DFT results

[r2SCAN] rhombohedral SrAl2O(BO3)2 (space group R32): magnitude of the Al quadrupole coupling constant = 10.7 MHz, highest pure quadrupole resonance frequency of aluminum = 3.22 MHz, boron electric field gradient (Vzz) = 2.72 ×10²¹ V/m², asymmetry parameter of the electric field gradient at B = 0.00, magnitude of the B quadrupole coupling constant = 2.67 MHz, highest pure quadrupole resonance frequency of boron = 1.34 MHz
[r2SCAN+rVV10] monoclinic Ba2GeTe2S2 (space group P21/m): magnitude of the S quadrupole coupling constant = 22.2 MHz, highest pure quadrupole resonance frequency of sulfur = 11.1 MHz
[r2SCAN] tetragonal ScHf2AgN (space group P4/mmm): magnitude of the Hf quadrupole coupling constant = 2861 MHz, highest pure quadrupole resonance frequency of hafnium = 608 MHz, silver electric field gradient (Vzz) = -0.64 ×10²¹ V/m², asymmetry parameter of the electric field gradient at Ag = 0.00, nitrogen electric field gradient (Vzz) = 0.36 ×10²¹ V/m², asymmetry parameter of the electric field gradient at N = 0.00
[r2SCAN] orthorhombic Zr3Pd3In2Al (space group Amm2): magnitude of the Al quadrupole coupling constant = 1.90 MHz, highest pure quadrupole resonance frequency of aluminum = 0.534 MHz
[r2SCAN] tetragonal CaAu2GaAl (space group P4/nmm): magnitude of the Ga quadrupole coupling constant = 12.4 MHz, highest pure quadrupole resonance frequency of gallium = 6.19 MHz, aluminum electric field gradient (Vzz) = -0.63 ×10²¹ V/m², asymmetry parameter of the electric field gradient at Al = 0.00, magnitude of the Al quadrupole coupling constant = 2.24 MHz, highest pure quadrupole resonance frequency of aluminum = 0.671 MHz
[r2SCAN] orthorhombic ErPdAl (space group Pnma): magnitude of the Al quadrupole coupling constant = 4.31 MHz, highest pure quadrupole resonance frequency of aluminum = 1.19 MHz
[r2SCAN] tetragonal double perovskite Sr2ZnWO6: magnitude of the Zn quadrupole coupling constant = 1.87 MHz, highest pure quadrupole resonance frequency of zinc = 0.562 MHz, tungsten electric field gradient (Vzz) = 2.62 ×10²¹ V/m², asymmetry parameter of the electric field gradient at W = 0.00
[r2SCAN] hexagonal ScCrC2 (space group P63/mmc): magnitude of the Cr quadrupole coupling constant = 20.3 MHz, highest pure quadrupole resonance frequency of chromium = 10.2 MHz, carbon electric field gradient (Vzz) = 0.80 ×10²¹ V/m², asymmetry parameter of the electric field gradient at C = 0.07
[r2SCAN] hexagonal HfPtIn (space group P-62c): magnitude of the In quadrupole coupling constant = 133 MHz, highest pure quadrupole resonance frequency of indium = 21.9 MHz
[r2SCAN] SrNiAs (space group P-6m2): magnitude of the Ni quadrupole coupling constant = 2.97 MHz, highest pure quadrupole resonance frequency of nickel = 1.49 MHz, arsenic electric field gradient (Vzz) = -1.84 ×10²¹ V/m², asymmetry parameter of the electric field gradient at As = 0.00, magnitude of the As quadrupole coupling constant = 13.8 MHz, highest pure quadrupole resonance frequency of arsenic = 6.90 MHz
[r2SCAN+rVV10] Cs6Au3H2Cl (space group C2/m): magnitude of the Cl quadrupole coupling constant = 0.837 MHz, highest pure quadrupole resonance frequency of chlorine = 0.451 MHz
[r2SCAN] Hf2N2S (space group P-3m1): magnitude of the N quadrupole coupling constant = 0.331 MHz, highest pure quadrupole resonance frequency of nitrogen = 0.248 MHz, sulfur electric field gradient (Vzz) = 2.65 ×10²¹ V/m², asymmetry parameter of the electric field gradient at S = 0.00, magnitude of the S quadrupole coupling constant = 4.45 MHz, highest pure quadrupole resonance frequency of sulfur = 2.23 MHz
[r2SCAN] SrPdAu4In (space group I-4m2): magnitude of the In quadrupole coupling constant = 227 MHz, highest pure quadrupole resonance frequency of indium = 37.9 MHz
[r2SCAN+rVV10] monoclinic C10H22MgO2 (space group C2/c): magnitude of the O quadrupole coupling constant = 11.6 MHz, highest pure quadrupole resonance frequency of oxygen = 3.20 MHz
[r2SCAN] tetragonal HfNb2Sn (space group P4/mmm): magnitude of the Nb quadrupole coupling constant = 48.8 MHz, highest pure quadrupole resonance frequency of niobium = 7.76 MHz, tin electric field gradient (Vzz) = 3.10 ×10²¹ V/m², asymmetry parameter of the electric field gradient at Sn = 0.00
[r2SCAN+rVV10] monoclinic Ta2MoSe6 (space group C2/m): magnitude of the Mo quadrupole coupling constant = 5.58 MHz, highest pure quadrupole resonance frequency of molybdenum = 1.60 MHz
[r2SCAN] tetragonal CaTiIr2Ga (space group I-4m2): magnitude of the Ti quadrupole coupling constant = 5.90 MHz, highest pure quadrupole resonance frequency of titanium = 1.27 MHz, gallium electric field gradient (Vzz) = 2.09 ×10²¹ V/m², asymmetry parameter of the electric field gradient at Ga = 0.00, magnitude of the Ga quadrupole coupling constant = 8.63 MHz, highest pure quadrupole resonance frequency of gallium = 4.32 MHz
[r2SCAN] Ti4Nb4Ru (space group Fmmm): magnitude of the Ru quadrupole coupling constant = 29.1 MHz, highest pure quadrupole resonance frequency of ruthenium = 8.29 MHz
[r2SCAN+rVV10] triclinic SbICl6 (space group P-1): magnitude of the I quadrupole coupling constant = 3264 MHz, highest pure quadrupole resonance frequency of iodine = 979 MHz
[r2SCAN+rVV10] rhombohedral Zr3SbS8 (space group R-3m): magnitude of the Sb quadrupole coupling constant = 46.2 MHz, highest pure quadrupole resonance frequency of antimony = 13.9 MHz
[r2SCAN+U] K3Ca2VF9 (space group P-3m1): magnitude of the V quadrupole coupling constant = 0.186 MHz, highest pure quadrupole resonance frequency of vanadium = 0.040 MHz
[r2SCAN+rVV10] monoclinic C3HF6KO4S2 (space group C2/c): magnitude of the H quadrupole coupling constant = 0.201 MHz, highest pure quadrupole resonance frequency of hydrogen = 0.159 MHz
[r2SCAN] trigonal HfNbGeC (space group P-3m1): magnitude of the Nb quadrupole coupling constant = 11.0 MHz, highest pure quadrupole resonance frequency of niobium = 1.83 MHz, germanium electric field gradient (Vzz) = -17.5 ×10²¹ V/m², asymmetry parameter of the electric field gradient at Ge = 0.00, magnitude of the Ge quadrupole coupling constant = 83.0 MHz, highest pure quadrupole resonance frequency of germanium = 13.8 MHz
[r2SCAN+rVV10] orthorhombic Sr2GaSnBi (space group Pmmn): magnitude of the Bi quadrupole coupling constant = 561 MHz, highest pure quadrupole resonance frequency of bismuth = 92.0 MHz